Na<sub>3</sub>Ta<sub>2</sub>BiO<sub>9</sub> (P-3m1) by HSE06 hybrid DFT -> volume per atom 12.7 A^3/atom
YZrBi (I4/mmm), on the lattice of ScZrBi by TM -> theoretical VBM–CBM gap 0.00 eV